DFT results

| Formula | Space group | System | Functional | Volume [Å³ per atom] |
|---|---|---|---|---|
| AsB6P2Sb3 | P3m1 | -0.8% isotropic strain within the (10-10) plane | r2SCAN | 15.0 |
| Pt3S3SeTe2 | P3m1 | +2.4% isotropic strain within the (0001) plane | HSE06+D3(BJ) | 19.1 |